Computed values

Within GGA-PBEsol, Cs2LiGaCl6 [#123] is found to have an average volume per atom of 26 Å^3/atom.
Within LDA, ZrTiSn2 [#31] (-1.5% equibiaxial strain in (010)) is found to have an average volume per atom of 20 Å^3/atom.